Calculated properties

Formula, Symmetry, Method, Remark, Alloy formation enthalpy from the I-42d parent compounds CuInS2 and CuInTe2 [meV atom⁻¹]
CuInTeS, Cc, HSE12, doubtful: it includes the strain energy of another functional's geometry, 27.70